| compound | symmetry | system | functional | GGA-PBEsol atomic volume [Å³/atom] | formation energy calculated with the PBEsol functional [eV per atom] |
|---|---|---|---|---|---|
| Na₃InThO₅ | Cm, No. 8 | compare: mixture | PBEsol | 13.70 | -2.200 |